First-principles data

crystal  case  method  remark  electron capture barrier Eb (classical, CCD, initial charge state q = 0) [eV]
baddeleyite (ZrO2)  substitutional Al impurity at the Zr site (Al(Zr)), N↑ − N↓ equivalent to 1 μB at q = 0 and 0 μB at q = -1  HSE06  the same atoms are lower as another defect; such barriers missed their lab check, and real ones can be far lower  1.99